formula; space group; system; functional; remark; result
InAlP2; R-3m; -; PBEsol; -; average volume per atom 18.1 Å^3/atom
CuLi2TeS3I; No. 8; -; WC; -; electron effective mass 0.39 m0
Mo2Zr3HfN6; No. 164; +1% biaxial strain in the (11-20) plane, other dimensions held; PBE; -; near-Fermi-level density of states (DOS, window half-width ≈ 0.4 eV) 0.421 states/eV per atom
ordered TiGa0.5Al0.5; No. 65; -; PBE; without LO-TO splitting; ω_max(Γ) 333 cm⁻¹